compound; space group; theory; mean interatomic distance between nickel and its 14 nearest neighbouring atoms [Å]; mean interatomic distance between platinum and its 14 nearest neighbouring atoms [Å]
Ru2Ni3PtAl6; Cm; r²SCAN; 2.707; 2.727